Computed values

When rhenium at the beryllium position (Re_Be) in wurtzite beryllium oxide in No. 186 is calculated with DD-RSH-CAM, the nearest-neighbour Re–O distance, charge state -1 is 2.06 Å, the off-centre displacement of the Re atom at charge -1 is 0.37 Å, the nearest-neighbour Re–O distance, charge state -2 is 1.95 Å, the off-centre displacement of the Re atom at charge -2 is 0.33 Å, the nearest-neighbour Re–O distance, charge state -3 is 1.99 Å and the off-centre displacement of the Re atom at charge -3 is 0.29 Å.
We ran RPBE on rescaled r2SCAN geometries on a freestanding nanowire (growth direction [100], diameter 0.61 nm) of Ru2Si in No. 62 (12 atoms per unit cell, composition Ru8Si4) (remark: this method missed its lab check on elements' work functions) and found that its Φ is 4.43 eV.
We ran PBEsol on HSE06 geometries on tungsten at the gallium position (W_Ga) in GaAs (gallium arsenide) (charge 0, spin 1/2, about D2d symmetry, nucleus: Ga with 4 As at 2.45 to 2.46 Å, 8.02 Å from the atom with the most spin, mean of 4 alike) (remark: the ground state is unsure; the isotropic part lacks core polarization) and found that its A_iso(⁶⁹Ga) is 8.82 MHz and its Ga-69 dipolar hyperfine constant A_dip (A∥ = A_iso + 2A_dip) is 0.55 MHz.
When aqueous-phase scission of the silicon–germanium bond in Si(OH)F2-GeH3 (a molecular model for SiGe) by the F⁻ ion (1 M etchant, 3 more waters treated explicitly, associative channel, distinct from the lowest-lying path found) is calculated with DLPNO-CCSD(T)/CBS//B3LYP-D4 plus ωB97M-V/SMD solvation (remark: this method missed its lab check; ωB97M-V's barriers for Ge and SiGe are far above those from measured etch rates), the Gibbs energy of activation at 25 °C taken as the largest increase from the reactants or any preceding minimum is 47.9 kJ mol⁻¹.
When tungsten at the hafnium position next to the zirconium vacancy (W_Hf–V_Zr) in HfZrO4 (HZO) in No. 7 (polar o-phase, (001) planes stacked Hf/Zr/Hf/Zr, q = -1, spin state S = 1/2, local symmetry ~C1) is calculated with DD-PBE0 on HSE06 geometries (remark: this charge is never the stable one), the total spin population on the Hf atoms is 0.00 electrons, the total spin population on the O atoms is 1.02 electrons, the total spin population on the W atoms is 0.00 electrons and the total spin population on the Zr atoms is -0.02 electrons.
When K substituted at the Cu position in non-crystalline Cu50Ta50 (unweighted average over sites) is calculated with r2SCAN (remark: not checked against measurements; a learned potential made the glass; only 2 sites gave a value), the substitutional formation energy referenced to bulk K and bulk Cu is 5.16 eV.
When an In atom (with a share of the trapped electrons; neighbours O at 2.06, 2.21, 2.41 and 2.42 Å; nearest metal In at 2.85 Å; 2.13 Å from the defect) at an O vacancy with one H 2.1 Å away (charge -1; as H on metal; the missing O was bonded to 2 In, 1 Ga and 1 Zn; the metals nearest to the vacant site are In at 1.3 Å, In at 2.1 Å, Ga at 2.3 Å, Zn at 2.7 Å and Ga at 3.4 Å) in amorphous InGaZnO4 (cooled at 3 K/ps) is calculated with LAK ΔSCF on r2SCAN geometries (remark: not checked against measurements; a learned potential made the glass; metals trap two of the electrons, and in HSE06 such forms are almost never as stable as charge +1; without the cell's charged background, about 0.2 eV higher per unit of positive charge), the In 3d core-level shift (CLS) from the mean In binding energy in the pristine film is -0.28 eV.
When Ga-doped antipolar orthorhombic Pbca ZrO2 with 12.5% Ga on the cation sites and 3.12% charge-compensating O vacancies on the O sites (in-plane lattice fixed to the polar phase's (001) plane at -2% biaxial strain, most stable orientation of this phase, one Zr28Ga4O62 special quasirandom structure) is calculated with LDA (remark: not checked against measurements), the energy relative to the monoclinic film is 19.0 meV per formula unit.